cubic MgLa3O in Pm-3m, cubic; r2SCAN+rVV10; elongation ratio of the Wulff shape: 1; Wulff shape flatness: 1; fraction of the Wulff shape covered by the predominant {hkl} family: 44 %; average surface energy γ_avg of the Wulff particle: 1.063 J/m^2; formation energy of a 5 nm nanoparticle: -1.111 eV/atom; sphericity of the Wulff shape: 0.95
orthorhombic Cu2Hf3Ge3 in Cmcm, orthorhombic; DFT (r2SCAN); elongation ratio of the Wulff shape: 1.01; Wulff shape flatness: 1.083; fraction of the Wulff shape covered by the predominant {hkl} family: 33 %; average surface energy γ_avg of the Wulff particle: 1.61 J/m^2; formation energy of a 5 nm nanoparticle: -0.347 eV/atom; sphericity of the Wulff shape: 0.93
rhombohedral ZrUC2 in R-3m, rhombohedral; DFT (r2SCAN); elongation ratio of the Wulff shape: 1.02; Wulff shape flatness: 1; fraction of the Wulff shape covered by the predominant {hkl} family: 100 %; average surface energy γ_avg of the Wulff particle: 1.477 J/m^2; formation energy of a 5 nm nanoparticle: -0.436 eV/atom; sphericity of the Wulff shape: 0.81
orthorhombic Al3Zr2 in Fdd2, orthorhombic; DFT (r2SCAN); elongation ratio of the Wulff shape: 1.04; Wulff shape flatness: 1.03; fraction of the Wulff shape covered by the predominant {hkl} family: 27.2 %; average surface energy γ_avg of the Wulff particle: 1.88 J/m^2; formation energy of a 5 nm nanoparticle: -0.303 eV/atom; sphericity of the Wulff shape: 0.97
monoclinic SnCdCu2TeSe3 in Cm, monoclinic; r2SCAN+rVV10; elongation ratio of the Wulff shape: 1.03; Wulff shape flatness: 1.307; fraction of the Wulff shape covered by the predominant {hkl} family: 22 %; average surface energy γ_avg of the Wulff particle: 0.51 J/m^2; formation energy of a 5 nm nanoparticle: -0.273 eV/atom; sphericity of the Wulff shape: 0.94
orthorhombic La2Te5 in Cmcm, orthorhombic; r2SCAN+D4; elongation ratio of the Wulff shape: 1.03; Wulff shape flatness: 3.54; fraction of the Wulff shape covered by the predominant {hkl} family: 62 %; average surface energy γ_avg of the Wulff particle: 0.29 J/m^2; formation energy of a 5 nm nanoparticle: -1.318 eV/atom; sphericity of the Wulff shape: 0.69
tetragonal Ni4Fe in I4/m, tetragonal; DFT (r2SCAN); elongation ratio of the Wulff shape: 1; Wulff shape flatness: 1.002; average surface energy γ_avg of the Wulff particle: 2.27 J/m^2; formation energy of a 5 nm nanoparticle: 0.136 eV/atom; sphericity of the Wulff shape: 0.93
TlBS2 in R-3m; r2SCAN+rVV10; elongation ratio of the Wulff shape: 1; Wulff shape flatness: 1.38; fraction of the Wulff shape covered by the predominant {hkl} family: 41 %; average surface energy γ_avg of the Wulff particle: 0.309 J/m^2; formation energy of a 5 nm nanoparticle: -0.504 eV/atom; sphericity of the Wulff shape: 0.91
orthorhombic IrTi5 in Cmmm, orthorhombic; DFT (r2SCAN); elongation ratio of the Wulff shape: 1.05; Wulff shape flatness: 1.03; average surface energy γ_avg of the Wulff particle: 2.06 J/m^2; formation energy of a 5 nm nanoparticle: -0.099 eV/atom; sphericity of the Wulff shape: 0.96
Hf3Co2In3 in P-62m; DFT (r2SCAN); elongation ratio of the Wulff shape: 1.12; Wulff shape flatness: 1; fraction of the Wulff shape covered by the predominant {hkl} family: 44 %; average surface energy γ_avg of the Wulff particle: 1.634 J/m^2; formation energy of a 5 nm nanoparticle: -0.099 eV/atom; sphericity of the Wulff shape: 0.95
AgMg2InTe4 in I-42m; r2SCAN+rVV10; elongation ratio of the Wulff shape: 1.03; Wulff shape flatness: 1; fraction of the Wulff shape covered by the predominant {hkl} family: 56 %; average surface energy γ_avg of the Wulff particle: 0.45 J/m^2; formation energy of a 5 nm nanoparticle: -0.547 eV/atom; sphericity of the Wulff shape: 0.92
Sr8Cu4Mn6O15S4 in C2/m; r2SCAN+rVV10; elongation ratio of the Wulff shape: 1.01; Wulff shape flatness: 1.02; fraction of the Wulff shape covered by the predominant {hkl} family: 32 %; average surface energy γ_avg of the Wulff particle: 1.14 J/m^2; formation energy of a 5 nm nanoparticle: -2.147 eV/atom; sphericity of the Wulff shape: 0.93
orthorhombic PtNiCeLa in Amm2, orthorhombic; DFT (r2SCAN); elongation ratio of the Wulff shape: 1.1; Wulff shape flatness: 1.06; fraction of the Wulff shape covered by the predominant {hkl} family: 39 %; average surface energy γ_avg of the Wulff particle: 0.871 J/m^2; formation energy of a 5 nm nanoparticle: -0.567 eV/atom; sphericity of the Wulff shape: 0.90
tetragonal Hg7Pd2Cs3 in I4/mmm, tetragonal; r2SCAN+rVV10; elongation ratio of the Wulff shape: 1; Wulff shape flatness: 2.027; fraction of the Wulff shape covered by the predominant {hkl} family: 51 %; average surface energy γ_avg of the Wulff particle: 0.31 J/m^2; formation energy of a 5 nm nanoparticle: -0.167 eV/atom
orthorhombic Bi2CoDy5 in Pnma, orthorhombic; r2SCAN+rVV10; elongation ratio of the Wulff shape: 1.04; Wulff shape flatness: 1.121; fraction of the Wulff shape covered by the predominant {hkl} family: 17 %; average surface energy γ_avg of the Wulff particle: 1.09 J/m^2; sphericity of the Wulff shape: 0.95
cubic ZrY3O in Pm-3m, cubic; DFT (r2SCAN); elongation ratio of the Wulff shape: 1; Wulff shape flatness: 1; average surface energy γ_avg of the Wulff particle: 1.153 J/m^2; formation energy of a 5 nm nanoparticle: -0.949 eV/atom